First-principles data

## SrPdSn2 in Cmcm, no. 63
r²SCAN results
states at the Fermi level: 0.31 per eV per atom

## LiSr2Al(CN2)4 in C2/c
r2SCAN with spin–orbit coupling results
valence spin splitting: 0.00 meV
valence spin splitting coefficient α: 0.00 eV Å
conduction spin splitting: 0.00 meV
conduction spin splitting coefficient α: 0.00 eV Å